Computed values

crystal; theory; remark; stretched B-Br bond length in the TS geometry (bond breaking) [Å]; abs(ν_imag) at the TS, rigid slab [cm⁻¹]; q_ads(TS), net Bader charge [e]; ZPE correction to Ea,fwd [eV]
decomposition of surface-bound BH₂Br to surface-bound BH₂ and bromine adatom on Mo(110); rev-vdW-DF2; the saddle is mainly another motion than the bond's breaking; 2.12; 8; -0.77; -0.01